Simulation summary

LiTaRuSi (space group F-43m), neutral Si-on-Ru antisite, 32-atom cell; HSEsol (remark: doubtful: the moment doesn't fit the electron count, so bands are partly filled on this k-mesh); computed energy separation between the highest filled and lowest empty states: 0.000 eV; total magnetization of the cell: 3.495 Bohr magnetons; highest spin magnetic moment among all atomic sites: 0.433 Bohr magnetons
MgNiO2 (space group No. 47), F replacing O (FO) (next to 4 Mg and 2 Ni), 1 in 24; DFT-HSE06; computed energy separation between the highest filled and lowest empty states: 0.704 eV; total magnetization of the cell: 1 Bohr magnetons; highest spin magnetic moment among all atomic sites: 1.691 Bohr magnetons
InGa6Sb7 (space group P1), neutral Ga vacancy (site 1 of 6), 28-atom cell; PBEsol+D3(BJ); computed energy separation between the highest filled and lowest empty states: 0.000 eV
chalcopyrite CuInSe2, Br replacing Se (BrSe), 1 in 16; SG4; computed energy separation between the highest filled and lowest empty states: 0.000 eV
AlB3P4 (space group No. 160), S replacing P (SP) (site 3 of 4), 1 in 16; AM05; computed energy separation between the highest filled and lowest empty states: 0.000 eV
Sb2SeTe2 (space group P-1); SG4; computed energy separation between the highest filled and lowest empty states: 0.095 eV
Pb5SnS4Se2 (space group No. 6); r²SCAN+SOC; computed energy separation between the highest filled and lowest empty states: 0.100 eV
Ga14Se7Bi2Te12 (space group No. 1), close pair; B3LYP; computed energy separation between the highest filled and lowest empty states: 0.703 eV